Computed values

With r²SCAN+rVV10 with HSE06 band edges, we obtain for a film of cubic Pt(100) on orthorhombic MgTe<sub>2</sub>O<sub>5</sub>(110) (remark: this method failed a lab check: a barrier's change between two metals on one substrate) a Schottky barrier height for electrons of 2.64 eV and a Schottky barrier height for holes of 0.627 eV. Calculations on a film of cubic Nb(100) on orthorhombic ScAlN<sub>2</sub>(010) [wurtzite (10-10)] with r²SCAN+rVV10 with HSE06 band edges (remark: this method failed a lab check: a barrier's change between two metals on one substrate) yield a Schottky barrier height for electrons of 1.65 eV and a Schottky barrier height for holes of 2.56 eV. With r²SCAN with HSE06 band edges, we obtain for CoSi on InAlAs2(110) (remark: this method failed a lab check: a barrier's change between two contacts on one III–V crystal; this method failed a lab check: a barrier's change between two nitrides or other such compounds on Si or Ge) a Schottky barrier height for electrons of 0.446 eV and a Schottky barrier height for holes of 0.915 eV. Calculations on Pnnm Ti2Se(100) on P-4m2 HgCdTe2(100) [zincblende (110)] with r²SCAN+rVV10 with HSE06 band edges (remark: this method failed a lab check: a barrier's change between two metals on one substrate) yield a Schottky barrier height for electrons of -0.431 eV and a Schottky barrier height for holes of 0.864 eV.